Computed values

Mg2AlCr3S8 [R-3m]
functional: r2SCAN meta-GGA
bulk modulus B: 88 GPa

KZnSb [P6_3/mmc]
functional: HISS
band gap calculated with HISS: 1.64 eV
computed excess of the smallest direct bandgap over the fundamental bandgap at the HISS level: 0.00 eV

zincblende cadmium telluride
functional: ensemble Monte Carlo (on r²SCAN's valleys corrected by HSE06)
percentage fall in electron velocity from its maximum on doubling the field: 35 %
electron peak velocity v_peak: 1.48 10⁷ cm/s
field required for 90% of maximum electron velocity: 9.7 kV/cm
electron drift mobility in the field direction from Monte Carlo simulation: 1400 cm² V⁻¹ s⁻¹
threshold field Eth for peak electron velocity: 12 kV/cm
electron ⟨E⟩ at 20 kV/cm: 0.703 eV

reidite (zirconium silicate) [I4_1/a]
functional: r2SCAN meta-GGA
static dielectric constant ε0: 14.9
experiment: ZrSiO4 (phase not stated): static permittivity 12.6 (at 1 MHz)

Pd5GeSb [P4/mmm], (113) surface
functional: r2SCAN meta-GGA
E_surf: 1.27 J/m²

Hg2BeTe3 [Cc]
functional: HSE06 hybrid DFT
computed band-gap energy: 1.10 eV

Cr3Si-type Mo3Pt, (210) surface
functional: r2SCAN meta-GGA
E_surf: 2.88 J/m²

Ba4OF6 [P42/nmc]
functional: DD-RSH-CAM with spin-orbit coupling
computed band-gap energy: 7.61 eV

spinel CdAl2O4 [Fd-3m]
functional: r2SCAN meta-GGA
average volume per atom: 10.5 A^3/atom

αII-vanadyl phosphate
functional: r2SCAN meta-GGA
total magnetic moment per atom: 0.00 Bohr magnetons per atom

Ta2SbS10 [P21212]
functional: r²SCAN+D4
crystal density: 3.66 g cm⁻³
energy relative to competing phases: 120 meV atom⁻¹

Nb2Si [I4/mcm], (332) surface
functional: r2SCAN meta-GGA
E_surf: 2.56 J/m²

niobium(III) oxide [C2/c]
functional: linear response in r²SCAN
λe-ph: 0.27

Ti3N2 [R-3c]
functional: r2SCAN meta-GGA
average volume per atom: 11.1 A^3/atom

BeZnSn2As4 [I-42m], (102) surface
functional: r²SCAN+rVV10
IP: 5.27 eV

AgAsS [Pnma]
functional: HSE06 hybrid DFT
computed Eg (direct): 0.76 eV

RuAuBe2 [Fm-3m]
functional: Ziman's formula (on r²SCAN's electron-phonon coupling, with PBEsol's spin-orbit correction)
phonon-limited TCR at 300 K (r2SCAN, including any SOC correction): 0.428 % per K

La3InTe2 [Immm]
functional: HSE06 hybrid DFT
phonon MFP at 50% of cumulative κL at 300 K from the HSE06 Boltzmann transport equation: 42.5 nm
fraction of the scattering of heat-carrying phonons arising from four-phonon (4ph) processes in an HSE06 Boltzmann transport calculation at 300 K: 11.1 %

AgZnGaS3 [Cm]
functional: r²SCAN+rVV10
crystal density: 4.56 g cm⁻³
energy relative to competing phases: 22 meV atom⁻¹
cohesive energy: 3.57 eV atom⁻¹

InGaTe3 [Cc]
functional: PBEsol, with the gap widened to HSE06's
high-frequency dielectric constant with the band gap corrected to the HSE06 value: 9.1
static relative permittivity εr with the bandgap opened to match HSE06: 13.7

Cd3Te2S [Cc], temperature: 300
functional: derived from AMSET without the carriers' screening of phonons (r²SCAN's bands fitted to HSE06's, with spin-orbit coupling), and from the phonons' Boltzmann equation (r²SCAN)
peak n-type ZT at 600 K with the lattice thermal conductivity scaled from 300 K: 0.133

RaMgCrF7 [P2_1/c], (100) surface, non-spin-polarized
functional: r²SCAN+U
E_surf: 0.56 J/m²

Cu3BS4 [I-42m]
functional: r2SCAN meta-GGA
average volume per atom: 15.7 A^3/atom

benitoite (BaTiSi3O9)
functional: r²SCAN+rVV10
ΔHf: -3.24 eV atom⁻¹

V4C3 [Cmmm]
functional: linear response in r²SCAN
λe-ph: 0.49

Y2Be2SiO7 [P-42_1m], temperature: 300
functional: HSE06 hybrid DFT
lattice contribution to the thermal conductivity at 300 K, maximum over all directions (Boltzmann transport, HSE06): 7.60 W/mK
HSE06-BTE average κ_lat at 300 K with no isotope scattering: 7.11 W/mK
fraction of the scattering of heat-carrying phonons arising from four-phonon (4ph) processes in an HSE06 Boltzmann transport calculation at 300 K: 6.6 %
phonon MFP at 50% of cumulative κL at 300 K from the HSE06 Boltzmann transport equation: 63.4 nm
κph(300 K) along a from HSE06 Boltzmann transport calculations: 6.85 W/mK
phononic thermal conductivity κph parallel to the crystallographic b axis at 300 K from the BTE at the HSE06 level: 6.85 W/mK

CsSc(SO4)2 [P-3m1]
functional: HSE06 hybrid DFT
computed Eg (direct): 6.25 eV

Pb4BiFeTi4O15 [Cmm2]
functional: Meep, on r²SCAN+U with the gap of HSE06
extinction ratio of the wire grid at 365 nm: 0.6 dB
transmission of the wire grid at 365 nm: 96 %

Ba2IrO3 [Immm]
functional: r2SCAN meta-GGA
crystal density: 8.17 g cm⁻³
energy relative to competing phases: 63 meV atom⁻¹
cohesive energy: 5.41 eV atom⁻¹
DOS(EF): 0.27 per eV per atom

Ti2HgN [P6_3/mmc]
functional: the Boltzmann equation for a metal (on r²SCAN's electron-phonon coupling, with PBEsol's spin-orbit correction)
electronic mean free path ℓ at T = 300 K from r²SCAN, with any spin–orbit coupling correction included: 7.5 nm
resistivity due to electron-phonon scattering at 300 K: 20.67 μΩ·cm
r2SCAN square-wire resistivity ρ (w = 8 nm, T = 300 K, any SOC correction included): 30.5 μΩ·cm
Drude relaxation time at 300 K (r2SCAN, with any spin-orbit correction): 14.7 fs
resistivity anisotropy ρ_max/ρ_min (r2SCAN, with any spin-orbit correction): 1.69
phonon-limited resistivity at 300 K along the most conductive direction (r2SCAN, with any spin-orbit correction): 17.86 μΩ·cm

Mg3HfIr4 [P4/mmm]
functional: r2SCAN meta-GGA
crystal density: 13.85 g cm⁻³
energy relative to competing phases: 8 meV atom⁻¹
cohesive energy: 5.66 eV atom⁻¹
DOS(EF): 0.32 per eV per atom

AgCu6VMo5O24 [P1]
functional: r²SCAN+U
shear elastic modulus: 25 GPa
Young's modulus E: 67 GPa